According to r²SCAN+rVV10, WCl₅ adsorbate on a bare m-ZrO₂(1̄11) slab (intact molecule, surface coverage 0.75 nm^-2) (remark: at best metastable, as a reacted form is lower in r2SCAN+rVV10) has a length of the shortest adsorbate-to-surface Cl-Zr bond of 2.69 Å, a length of the shortest adsorbate-to-surface W-O bond of 1.81 Å and a largest Δr(W–Cl) upon adsorption of 0.249 Å.
According to r²SCAN+rVV10, adsorbed HfCl₄ on clean ZrN(100) (intact molecule, surface coverage 0.73 nm^-2) has a length of the shortest adsorbate-to-surface Cl-Zr bond of 2.67 Å, a length of the shortest adsorbate-to-surface Hf-N bond of 2.07 Å and a largest Δr(Hf–Cl) upon adsorption of 0.183 Å.